{"compound": "Cd₂Hg₃Zn₂Te₇", "space_group": "P1", "system": "In at the Hg position (In(Hg)) (site 3 of 3), 1-in-6 replacement", "method": "HSE", "calculated largest spacing between adjacent energy levels near the Fermi level [eV]": 0.731, "calculated energy separation between the highest filled and lowest empty states [eV]": 0.000}
{"compound": "NbMoSiGe₃", "space_group": "Amm2", "method": "revTPSS", "density of states within about 0.4 eV of the Fermi energy [states/eV per atom]": 0.318}
{"compound": "TaNb2", "space_group": "Cmmm", "method": "r2SCAN-L", "density of states within about 0.2 eV of the Fermi energy [states/eV per atom]": 1.487}
{"compound": "TaW₅Mo", "space_group": "Fmm2", "method": "HSE", "density of states within about 0.4 eV of the Fermi energy [states/eV per atom]": 0.333}
{"compound": "MnCO₃ (manganese(II) carbonate)", "space_group": "P2/c", "method": "r²SCAN", "remark": "not the ground state", "magnetization M [μ_B/atom]": 1.00}
{"compound": "Mg₄ZnSTe₄", "space_group": "P1", "method": "SevenNet-l3i5 (machine-learned potential)", "G_VRH [GPa]": 15.41, "Young's modulus (Voigt–Reuss–Hill average) [GPa]": 40.49, "maximum zone-centre phonon frequency ω_max of the modelled cell [1/cm]": 286.5, "Voigt-Reuss-Hill Poisson ratio ν_VRH": 0.314, "speed of sound (longitudinal, polycrystalline) [km s⁻¹]": 3.885, "transverse elastic wave velocity in the polycrystal [km s⁻¹]": 2.023}
{"compound": "Cs4K4Te3Se", "space_group": "I4mm", "method": "r²SCAN", "remark": "doubtful", "orientationally averaged effective hole mass (harmonic average) [m₀]": 1.566}
{"compound": "Ta₂W₃S₉Se", "space_group": "R3m", "system": "neutral W vacancy defect (Vac(W)) (site 1 of 3), 45 atoms per supercell, pure elements as reference", "method": "PET-OMat-S (machine-learned potential)", "remark": "doubtful: it includes the strain energy of another functional's geometry", "defect formation energy [eV]": 4.77}
{"compound": "Fe₂P₂O₇ (iron(II) pyrophosphate)", "space_group": "P2₁/c", "system": "neutral O vacancy defect (Vac(O)) (site 1 of 4), supercell of 44 atoms", "method": "r2SCAN0", "calculated energy separation between the highest filled and lowest empty states [eV]": 5.182, "net μ_spin per cell [Bohr magnetons]": 32, "largest single-site spin moment (m_max) [Bohr magnetons]": 3.628}
{"compound": "Sr3AsSb", "space_group": "Pmmn", "system": "(100) surface, 4.7 Å film", "method": "GGA-PBEsol", "surface energy γ [J/m2]": 0.66}
{"compound": "Rb₅AgAs₂", "space_group": "R3̄m", "method": "GGA-PBEsol", "orientationally averaged effective hole mass (harmonic average) [m₀]": 1.081, "G_VRH [GPa]": 6.76, "Young's modulus (Voigt–Reuss–Hill average) [GPa]": 17.89, "second-order elastic constant C11 [GPa]": 30.07, "second-order elastic constant C12 [GPa]": 15.27}
{"compound": "Ba₂CaWO₆ (barium calcium tungstate)", "space_group": "Fm3̄m", "system": "(110) facet, film 11.8 angstroms in thickness", "method": "r2SCAN+rVV10", "surface energy γ [J/m2]": 1.25}